Simulation summary

Within DFT-r2SCAN, orthorhombic LaAuGa2Al (space group Imm2, #44) is found to have an unscreened Drude plasma energy of 4.15 eV, a lowest of the three principal unscreened plasma energies of 3.77 eV, a lowest plasmon energy ħω_pl of 13.56 eV, a localised surface plasmon Q factor (−ε1/ε2) for 633 nm light of 0.06, an αs (opaque sample) of 41 % and a visible light transmittance of a 10 nm film of 19 %.

Within DFT-r2SCAN, YbMgCd2 (space group Fm-3m) is found to have an ε2 at 3 eV excluding the intraband (Drude) term of 11 and an ε2 at 5 eV excluding the intraband (Drude) term of 3.5.

hexagonal Mg5Ga2Al (space group P63/mmc, #194) was studied in DFT-r2SCAN, where its average volume per atom equals 21.0 Å^3/atom.

orthorhombic PtZnSi (space group Pnma, #62) was studied in DFT-r2SCAN, where its maximum ρλ over the transport axes equals 22.8 ×10⁻¹⁶ Ω m².